Simulation summary

PBE+D3(BJ) predicts that an isolated sheet of trigonal ordered GaSe₀.₅S₀.₅ (P3m1) (2 monolayers) has a mean nearest-neighbour (NN) spacing of 2.419 Å, a height difference Δz between the highest and lowest atoms of 12.57 Å and an average spacing between neighboring layers of 7.825 Å. PBEsol gives cubic H₂La a DOS near EF (about ±0.4 eV) of 0.308 states/eV per atom. SevenNet-0 (machine-learned potential) predicts that a neutral Ga vacancy in BaLaGaO4 (I4mm) (35-atom cell, from the pure elements) has an E_form of 6.5 eV. BLYP gives tetragonal ordered Cs₀.₆K₀.₄Cl(1 1 0) surface (P4/mmm) (film thickness 5.7 Å) an IP of 5.0 eV. PET-OMat-S (machine-learned potential) predicts that a neutral gold antisite on the copper site (AuCu) (11-fold site) in orthorhombic Au₃Cu₃Sn₂ (Amm2) (32-atom supercell, referenced to the pure elements) (remark: doubtful: it relaxed to a cell whose proportions differ from the given one's by over 8%) has an E_form of -0.1 eV. PBEsol gives carbon at the nitrogen position (CN) (site 4 of 4) in α-N₄Si₃ (on 1 of 16 sublattice sites) an a-axis lattice constant of 7.811 Å, a c lattice constant of 5.639 Å, an average of the 3 shortest interatomic distances from the doping site of 1.813 Å and a relative change in volume per atom of 1.028 %. rev-vdW-DF2 predicts that gallium at the germanium position (GaGe) (next to 3 Se) in a sheet of Ge₃SSeTe (on 1 of 12 sublattice sites) (remark: doubtful) has a substitution energy of -0.4 eV. PBE gives a neutral europium-site vacancy (VEu) in tetragonal EuSe₄Y₂ (I4̄2d) (28-atom supercell) a total spin magnetic moment of the cell of 19 Bohr magnetons and a maximum spin magnetic moment on a single atom of 6.541 Bohr magnetons.